CF₄ on an a-SiO₂ surface with an OH density of 4.1 nm⁻², molecular adsorbate, areal density 0.69 nm⁻² by r2SCAN+rVV10 (remark: this method missed its lab check; one small patch, and a learned potential made the glass; the surface is metastable, as it has a lower form) -> electronic adsorption energy ΔE_ads, exothermic negative -0.36 eV